Simulation summary

Crystal	Space group	System	Functional	Average outward displacement of the defect's nearest neighbors [Å]	Largest host-atom relaxation distance [Å]
tungsten sulfoselenide	P-3m1	neutral Se vacancy (site 2 of 2), 36-atom supercell	PBE+D3(BJ)	-0.081	0.092